ordered TiS0.5Se1.5 in Pm, No. 6, uniaxial [100] strain of +3% | rVV10 (remark: without LO-TO splitting) | highest zone-center phonon frequency: 328 cm-1